Calculated properties

Crystal & Space group & System & Method & Result \\
\hline
face-centered cubic Mo & - & - & AM05 & density of states within about 0.2 eV of the Fermi level 1.237 states/eV per atom; mean Fermi velocity 5.636 10⁵ m/s \\
copper telluride Cu₃Te₂ & P4mm & - & LDA & density of states within about 0.2 eV of the Fermi level 0.408 states/eV per atom \\
Ti₂SiGe & Pmmm & biaxial ε_∥ = +1.2%, (100) plane & LDA & density of states within about 0.2 eV of the Fermi level 0.586 states/eV per atom; energy relative to the unstrained cell 2.865 meV/atom; mean in-plane stress, positive in tension 2.489 GPa \\
Sn & Fm-3m & - & PBEsol & density of states within about 0.2 eV of the Fermi level 0.536 states/eV per atom \\
intermetallic Pt₂CuTi & P4/mmm & under 16 GPa & PBE & density of states within about 0.2 eV of the Fermi level 0.952 states/eV per atom; mean Fermi velocity 2.523 10⁵ m/s \\
intermetallic Ta₂VW₃ & Cmmm & - & PBE & density of states within about 0.2 eV of the Fermi level 0.796 states/eV per atom \\
BaYCu2O5 & P4/mmm & - & r2SCAN & density of states within about 0.2 eV of the Fermi level 0.444 states/eV per atom \\
IrPt & R-3m & - & revPBE & density of states within about 0.2 eV of the Fermi level 1.415 states/eV per atom; mean Fermi velocity 4.602 10⁵ m/s \\